With TM, we obtain for the half-Heusler ZrRuSb(110) surface (6.6 Å film) a vacuum work function of 3.89 eV.
With DFT (PBEsol), we obtain for the Zr2AlSi2(100) surface (space group #71) (3.9 Å film) a vacuum work function of 4.41 eV.
With TASK, we obtain for the (100) surface of V7Pt (space group I4/mmm) (8.4 Å film) a vacuum work function of 4.42 eV.
With r²SCAN+D3(BJ), we obtain for the Mg5Zn(11-20) surface (space group #187) (4.7 Å film) a vacuum work function of 3.64 eV.